First-principles data

[r2SCAN on r2SCAN+rVV10 geometries] bare NiSi(010), in the setting Pnma, whose b is the shortest axis, surface Ni atom (bonded to 4 Si, and to Si of the adsorbate; level with the adsorbate-free surface's top heavy atom) beside reacted Si2H6 (split into H4Si2 (on Ni) and 2 × H (on Si)), coverage 0.89 per nm² (remark: the thin slab distorts; the surface is metastable, as it has a lower form; other products may be lower): ground-state partial charge on Ni from Bader analysis = -0.43 e, final-state partial charge on Ni from Bader analysis, including the charge of the core hole = -0.07 e
[r2SCAN on r2SCAN+rVV10 geometries] bare NiAl(110), surface Ni atom (bonded to 6 Al and 3 Ni, and to Mo of the adsorbate; 0.3 Å below the adsorbate-free surface's top heavy atom) beside intact adsorbed MoF6, coverage 1.08 per nm² (remark: partly dissociated, with a bond stretched by over 18%): ground-state partial charge on Ni from Bader analysis = -1.82 e, final-state partial charge on Ni from Bader analysis, including the charge of the core hole = -1.14 e, on-site spin magnetic moment μ_s of Ni (ground state, no core hole) = 0.14 μ_B, μ_spin(Ni) with the core hole = 0.02 μ_B